DFT results

Compound & Space group & Case & Theory & Remark & Result \\
\hline
zincblende gallium monoarsenide & F-43m & W-on-Ga substitution, charge +1, 2 unpaired electrons, no free-carrier scattering, 1e20 defects/cm³ & r2SCAN + T-matrix and Boltzmann transport & this method missed its lab check on dopants that give free carriers; the defect's scattering is probably a little low; leaves out scattering by the defect's spin or reorientation & lattice thermal conductivity reduction at room temperature 39 %; extra thermal resistivity at room temperature 15 m K/kW \\
gaseous GeCl2(OtBu)⁺ & - & cation of: (tert-butoxo)dichlorogermanium & ωB97M-V//ωB97X-D3(BJ) & the ion is at best metastable & multiplicity of the electronic ground state 1 \\
C on Si's site near the interface of nitrided SiO2 on the polar faces of 4H-SiC & - & 5.8 Å into the 4H-SiC from interface 1, the Si face, (0001), of 4H-SiC against nitrided SiO2, at a site bonded to 4 C & HISS & one site in one model; the same calculation in HSE06 missed its lab check & defect effective U parameter centered on charge state +1 0.58 eV; defect effective U parameter centered on charge state 0 3.55 eV; defect effective U parameter centered on charge state -1 0.04 eV \\
(O2)_i in a-InGaO (In:Ga = 1:2) & - & mean over sites beside voids & HSE06 (relaxed in HSE06) & a learned potential made the glass; not checked against measurements, and a related check on crystals missed & (0/-2) charge transition level below the CBM 0.83 eV; (0/-1) charge transition level below the CBM 0.99 eV; (-1/-2) charge transition level below the CBM 0.67 eV \\
3C-SiC (F-43m) at a substitutional Ga doping level of 7.6×10²⁰/cm³ (1.56% of Si sites) & - & periodic array of neutral dopants, at the undoped r2SCAN lattice, no spin-orbit coupling & r2SCAN meta-GGA & the same calculation in HSE06 missed its lab check & rigid-band m*_opt of the dopant-free host at matched hole concentration 0.688 m₀; bare plasma energy for the same number of holes in the rigid bands of the undoped host 1.23 eV \\
monoclinic HfO2 & P21/c & interstitial O next to interstitial O, charge +1, spin 1/2, about C1 symmetry, nucleus: Hf with 8 O at 2.08 to 2.26 Å, 2.21 Å from the atom with the most spin & r2SCAN on HSE06 geometries & - & N↑ − N↓ in the atom's Voronoi cell -0.010 electrons \\
one Nb atom on free-standing monolayer graphene with a V2 defect singly H-terminated at all 4 rim sites & - & - & r2SCAN+rVV10 & this method missed its lab check & penetration transition-state energy vs. free atom -1.82 eV; E_f of the penetration transition state (μ_Nb = bulk Nb) 4.95 eV; energy relative to an adatom on the pristine sheet at the transition state for passing through -0.57 eV \\
Li2PtGa & F-43m & - & r2SCAN meta-GGA & not checked against measurements & ρλ at constant λ 8.62 ×10⁻¹⁶ Ω m² \\
amorphous Si3N4 with 4.3 NH2 and 4.3 NH per nm² & - & Hf atom (in Br3Hf; bonded to 3 Br, and to 2 N of the surface) of reacted HfBr4 (split into Br3Hf (on N) and Br (on Si)), coverage 0.86 per nm² & r2SCAN on r2SCAN+rVV10 geometries & one small patch, and a learned potential made the glass; the surface is metastable, as it has a lower form; other products may be lower; less sure, as electrons probably drifted into a level that the hole pulls down & QTAIM charge of Hf in the presence of the core hole, including the hole's charge 2.21 e; Bader electron gain ΔN of the adsorbate in response to core ionization (overestimates the transferred charge) 0.42 \\
hydroxylated anatase TiO2(001) at a terminal OH coverage of 4.7 nm⁻² & - & F atom (bonded to 2 Ti of the surface) of reacted MoF6 (split into F5MoO (with O from the slab, on Ti) and F (on Ti)), coverage 0.78 per nm² & PBEsol ΔSCF on r2SCAN+rVV10 geometries & its lab check passed, but had no case like this; the real surface's full reconstruction is left out; other products may be lower & F 1s XPS peak position on a binding-energy scale zeroed at the adsorbate-free surface's vacuum level and calibrated with one measured line 690.22 eV \\
t-HfO2:Yb (P42/nmc) with 18.8% Yb on the cation sublattice and 4.69% charge-compensating V_O on the O sublattice & - & stress-free, one quasi-random Hf26Yb6O61 cell & r2SCAN+rVV10 & the tetragonal cell is distorted, and is tetragonal only on average; nearer to cubic than to tetragonal & theoretical density 10.395 g/cm³; effective frequency of the polar lattice vibrations 255 cm⁻¹ \\
the gas-phase ion-pair formation e⁻ + WSCl → WS⁺ + Cl⁻ + e⁻ & - & - & PBE0-D3(BJ)//ωB97X-D3(BJ) & not checked against measurements & thermochemical threshold at 0 K 8.71 eV \\
a single Ir adatom at a B step (with a triangular microfacet), with Cu in every second site of its edge, of Ir(111) & - & - & RPBE & the same calculation in r2SCAN+rVV10 missed its lab check on metal adatoms; the adatom is metastable, as it's lower once it enters or rearranges the surface; the added element's arrangement is assumed & E_ads(step foot) relative to the gas-phase atom (negative = exothermic) -5.549 eV \\
amorphous SiO2 with 4.1 OH per nm² & - & reaction Ru(dmbd)(CO)3 → Ru(dmbd)(CO)2* + CO (Ru(dmbd)(CO)3 = tricarbonyl(2,3-dimethylbutadiene)ruthenium) at a full inhibitor layer of bis(dimethylamino)dimethylsilane (bound by SiMe2(NMe2)2 + H* → SiC4H12N* + C2H7N; 2.1 per nm²), 1.45 nm² cell & optB88-vdW//r2SCAN+rVV10 & not checked against measurements; one patch of a glass that a learned potential made; the slab has a lower form & apparent barrier (transition state vs. separated reactants) 1.19 eV; reaction barrier from the adsorbed state 2.20 eV; energy change of reaction from isolated reactants to adsorbed products 0.98 eV; E(separated products) − E(separated reactants) 1.19 eV \\
the reaction RuCp2(g) + 25/2 O2(g) → Ru(s) + 10 CO2(g) + 5 H2O(g) & - & - & r2SCAN+rVV10//rev-vdW-DF2 & this method missed its lab check, putting depositions too far uphill & electronic contribution to the reaction energy -52.22 eV; reaction Gibbs energy at 200 °C with all gaseous species at partial pressures of 1 bar -52.67 eV; reaction Gibbs energy at 300 °C with all gaseous species at partial pressures of 1 bar -52.85 eV; reaction Gibbs energy at 400 °C with all gaseous species at partial pressures of 1 bar -53.03 eV \\
cubic nickel monoaluminide & Pm-3m & Fe diffusion by exchange with a vacancy, on Al's site, paired with a vacancy of Al & PBEsol on r2SCAN geometries & not checked against measurements; activation energies built on it missed their lab check & migration energy for three-dimensional diffusion 2.41 eV; highest transition-state energy among the impurity hops, referenced to the ground-state impurity–vacancy complex 2.41 eV \\
Si2CN4 & Aea2 & Ge on C's site, with the pure elements as reservoirs & r2SCAN with HSE06 band edges & not converged with the cell's size; not checked against measurements & midgap formation energy 3.18 eV; energetically most favorable charge state, Fermi level halfway between VBM and CBM -1 e \\
acid–base equilibrium [Cr(HO2)(H2O)5]²⁺ ⇌ H⁺ + [Cr(HO2)(OH)(H2O)4]⁺ in aqueous medium & - & ligand, in any protonation state: peroxide & ωB97M-V/SMD//B3LYP-D4 with 12 explicit outer waters & this method missed its lab check; the method's mean absolute error on like measurements is 1.6 log units & acidity constant pK_a at 25 °C 1.9; ΔG°_rxn(25 °C) 10.9 kJ/mol \\
Si(110) surface with each topmost Si atom capped by one hydrogen atom & - & SiHCl3 adsorbed, 1.25 nm² cell, gas at 10 Pa & transition-state theory on HSE06-D3(BJ)//r2SCAN+rVV10 & not checked against measurements & log10 of the equilibrium fractional coverage of the molecular (non-dissociated) precursor state at 250 °C, ignoring its reactions -8.7 \\
4H-SiC & P63mc & Rh on Si's site, on the hexagonal site of Si, net spin 2 μB at charge -1 and 3 μB at charge -2 & HISS & this method missed its lab check & (-1/-2) charge transition level above the VBM 2.87 eV; (-1/-2) charge transition level below the CBM 0.81 eV \\
gas-phase dissociative ionization e⁻ + TeMeBr → TeMe + Br⁺ + 2 e⁻ & - & - & PBE0-D3(BJ)//ωB97X-D3(BJ) & not checked against measurements & thermochemical threshold at 0 K 13.96 eV \\
cyclo-CH2CH2CH2CHCH adsorbed on the Co/Si-terminated CoSi2(110) surface & - & - & detailed balance with unit sticking on r2SCAN+rVV10//rev-vdW-DF2 & the same calculation in rev-vdW-DF2 missed its lab check on binding energies & log10 of the thermal desorption rate constant k_des in s⁻¹ at 200 °C 2.3; log10 of the thermal desorption rate constant k_des in s⁻¹ at 300 °C 5.0; log10 of the thermal desorption rate constant k_des in s⁻¹ at 400 °C 6.9 \\
the gas-phase reaction Sr(mmp)2 → Sr(mmp) + mmp & - & mmp: 1-methoxy-2-methyl-2-propoxo & ωB97M(2)//PBE0-D3(BJ) & not checked against measurements & BDE at 298 K 432.8 kJ/mol \\
pristine TiN(100) compared to amorphous Si3N4 bearing NH2 (4.3 nm⁻²) and NH (4.3 nm⁻²) & - & initial uptake of bis(ethylcyclopentadienyl)ruthenium after the inhibitor CF3COOH (100 Pa; a full layer wherever it stays), precursor at 10 Pa & transition-state theory on rev-vdW-DF2//r2SCAN+rVV10 (no better than guessing on published processes) & this method missed its lab check on sticking probabilities; first steps on ideal surfaces, not a film's selectivity; one patch of a glass that a learned potential made; the slab has a lower form; this approach missed its lab check on selectivity; uptake on Si3N4 may be too high; uptake on TiN(100) may be too low & orders of magnitude in uptake-rate ratio, TiN(100) over Si3N4, at 150 °C -2.0; orders of magnitude in uptake-rate ratio, TiN(100) over Si3N4, at 250 °C -1.5; orders of magnitude in uptake-rate ratio, TiN(100) over Si3N4, at 350 °C -1.2 \\
amorphous phase of GeSe2 & - & reaction Se-Se + HF → Se-F + H-Se of one molecule with one Se-Se bond, at one 2.36 Å bond picked as typical, with the attacked Se bonded to 1 Se and 1 Ge, and the leaving Se to 1 Ge and 1 Se at an angle of 98° to the bond, at the transition state & r2SCAN+rVV10 & a learned potential made the glass; the attacked bond doesn't fully break; a higher saddle may lie on the way & QTAIM charge of the attacked Se center 0.19 e; atoms-in-molecules (AIM) net charge of the leaving selenium -0.04 e; partial charge (Bader) on the molecule's F -0.69 e; net atomic charge of the transferred H from Bader analysis 0.02 e \\
gas-phase dissociation HfCl3(OMe) → HfCl3 + OCH3 & - & - & ωB97M-V//ωB97X-D3(BJ) & not checked against measurements & bond dissociation energy at 0 K 5.34 eV \\
gas-phase dissociation Mo(NtBu)2Br2⁺ → Mo(NtBu)2Br⁺ + Br & - & - & ωB97M-V//ωB97X-D3(BJ) & not checked against measurements & 0 K dissociation energy 2.59 eV \\
aqueous cleavage of the Sb-O bond of Sb(OH)2-OSb(OH)2 (a cluster model of the native oxide of a III-V compound of Sb) by HF2⁻ & - & 3 further explicit waters, etchant at 1 mol/L, associative path & ωB97M-V/C-PCM//B3LYP-D4 & this method missed its lab check; the change with temperature is unreliable & log10 of the pseudo-first-order Eyring rate constant per bond in s⁻¹ at 80 °C and 1 mol/L etchant 6.8 \\
the gas-phase dissociative ionization e⁻ + Ir(allyl)(CO)2 → Ir(allyl)(CO)⁺ + CO + 2 e⁻ & - & - & ωB97M-V//ωB97X-D3(BJ) & not checked against measurements; far from the other functionals & thermochemical threshold at 0 K 9.72 eV \\
the gas-phase ligand exchange RhCl(PF3)2 + Si2H6 → RhH(PF3)2 + SiH3SiH2Cl & - & - & r2SCAN-D4//ωB97X-D3(BJ) & not checked against measurements; the saddle lies below the separated products & singlet TS enthalpy relative to isolated reactants (T = 298 K) -66.8 kJ/mol \\
polar orthorhombic ZrO2 (space group 29) with cation-site Gd at 6.25% and compensating O vacancies on 1.56% of the O sublattice & - & (111) film at -1% biaxial strain, one quasi-random Zr30Gd2O63 cell, lowest unconstrained path found for polarization reversal in 32 formula units & DFT-LDA & not checked against measurements & polarization switching barrier 15.5 meV per formula unit \\
second transition structure in the reaction where H3PO4 cleaves the Si–N bond of Si(NH2)2F–NHSiH3 (a molecular model of silicon nitride) in water & - & 6 further explicit waters, etchant at 1 mol/L, associative path; at this point: H transfer & ωB97M-V/SMD//B3LYP-D4 & - & Wiberg index of the scissile Si–N bond to the leaving group 0.81; charge of the central Si in Knizia's intrinsic atomic orbital scheme 1.81 e; net atomic charge of the leaving N from IAO population analysis -1.17 e \\